DFT results

RPBE on rescaled r²SCAN geometries gives an additional B atom in a-Ru₅₀Ta₅₀ (mean over cells, without zero-point energy) (remark: not checked against measurements; one hop may have a higher saddle; an unconverged hop may be higher; a learned potential made the glass) an activation energy of permeation per atom, relative to α-rhombohedral B of 0.61 eV and a diffusion barrier of 1.84 eV.
RPBE on rescaled r²SCAN geometries predicts that an additional C atom in a-WN (mean over cells, without zero-point energy) (remark: not checked against measurements; a lower path may have been missed; a cell of the glass isn't fully settled; the settled glass's own saddles weren't calculated, which makes the barrier unsure; an unconverged hop may be higher; for H in metallic glasses such barriers are mostly above the measured ones; a learned potential made the glass) has a Q_perm per atom, from diamond of 3.21 eV.
PBEsol on rescaled r²SCAN geometries gives an extra Cl atom in amorphous W64B20N16 (in one cell, at the highest saddle of the easiest endless path, with nearby atoms W 2.22, W 2.27, W 2.28, W 2.42, W 2.62 Å away, without zero-point energy) (remark: not checked against measurements; for H in metallic glasses such barriers are mostly above the measured ones; a learned potential made the glass) an E_a for permeation from Cl₂(g) per atom of 4.14 eV.
PBEsol on rescaled r²SCAN geometries predicts that an additional N atom in a-Ti₃₅Si₂₂N₄₃ (mean over cells, without zero-point energy) (remark: not checked against measurements; exchange with the host's own atoms wasn't searched, and may be easier; for H in metallic glasses such barriers are mostly above the measured ones; a learned potential made the glass) has an E_a for permeation from N₂(g) per atom of 0.29 eV.
r²SCAN gives an extra N atom in amorphous Ta50C25N25 (in one cell, at the highest saddle of the easiest endless path, with nearby atoms C 1.48, Ta 2.06, Ta 2.06, Ta 2.09 Å away, without zero-point energy) (remark: not checked against measurements; a cell of the glass isn't fully settled; the settled glass's own saddles weren't calculated, which makes the barrier unsure; exchange with the host's own atoms wasn't searched, and may be easier; for H in metallic glasses such barriers are mostly above the measured ones; a learned potential made the glass) an E_a for permeation from N₂(g) per atom of 1.38 eV.
r²SCAN gives an additional F atom in a-Ta₇₅Si₂₅ (mean over cells, without zero-point energy) (remark: not checked against measurements; for H in metallic glasses such barriers are mostly above the measured ones; a learned potential made the glass) an E_a for permeation from F₂(g) per atom of -0.86 eV.
r²SCAN gives an additional C atom in a-Ta₇₅Si₂₅ (mean over cells, without zero-point energy) (remark: not checked against measurements; for H in metallic glasses such barriers are mostly above the measured ones; a learned potential made the glass) a Q_perm per atom, from diamond of 0.83 eV.
r²SCAN gives an extra Cl atom in amorphous Ru37Ta37N26 (in one cell, at the highest saddle of the easiest endless path, with nearby atoms Ru 2.25, Ru 2.26, Ru 2.33, Ru 2.37, Ru 2.44, Ta 2.47 Å away, without zero-point energy) (remark: not checked against measurements; an unconverged hop may be higher; for H in metallic glasses such barriers are mostly above the measured ones; a learned potential made the glass) an E_a for permeation from Cl₂(g) per atom of 3.54 eV.
RPBE on rescaled r²SCAN geometries gives an additional N atom in a-W₂C (in one cell, at the highest saddle of the easiest endless path, with nearby atoms W 1.88, W 1.96, W 2.15, W 2.16 Å away, without zero-point energy) (remark: not checked against measurements; the chain of hops may not join up in DFT; for H in metallic glasses such barriers are mostly above the measured ones; a learned potential made the glass) an E_a for permeation from N₂(g) per atom of 1.76 eV.
RPBE on rescaled r²SCAN geometries predicts that an additional O atom in a-Cu₅₀Zr₅₀ (in one cell, at the highest saddle of the easiest endless path, with nearby atoms Zr 2.11, Zr 2.13, Cu 2.17, Zr 2.28, Zr 2.38 Å away, without zero-point energy) (remark: not checked against measurements; for H in metallic glasses such barriers are mostly above the measured ones; a learned potential made the glass) has an E_a,perm (per atom, vs. triplet O₂ gas) of -3.55 eV and a diffusion barrier of 1.42 eV.
PBEsol on rescaled r²SCAN geometries gives an additional O atom in a-Ru₅₀Ti₅₀ (in one cell, at the highest saddle of the easiest endless path, with nearby atoms Ti 1.91, Ti 1.96, Ti 2.04, Ru 2.13 Å away, without zero-point energy) (remark: not checked against measurements; for H in metallic glasses such barriers are mostly above the measured ones; a learned potential made the glass) an E_a,perm (per atom, vs. triplet O₂ gas) of -2.85 eV and a diffusion barrier of 1.52 eV.
RPBE on rescaled r²SCAN geometries predicts that an additional F atom in a-Al₆₀Ti₄₀ (mean over cells, without zero-point energy) (remark: not checked against measurements; the chain of hops may not join up in DFT; for H in metallic glasses such barriers are mostly above the measured ones; a learned potential made the glass) has an E_a for permeation from F₂(g) per atom of -1.71 eV and a diffusion barrier of 1.35 eV.